First-principles data

Within r²SCAN+rVV10, a neutral Ca atom on Ga's site in clean GaN(000-1) 2x2, Ga adatom model (1.05 nm² cell) (remark: the polar slab has an unscreened field) is found to have a Bader charge of the Ca atom (in an adatom's place) of 1.51 e, a Bader charge of the Ca atom in the second atomic layer of 1.53 e, a net Bader charge on the Ca atom, fourth atomic layer of 1.44 e and a sixth-layer Ca Bader charge of 1.45 e. Within r²SCAN, Ca on Sc's site in cubic Sc2O3 (Ia-3) (on the 8a site with 6 O neighbours at a mean 2.12 Å) is found to have a Bader charge of the Ca atom in charge state +1 of 1.56 e and a Bader charge of the Ca atom in charge state -1 of 1.55 e.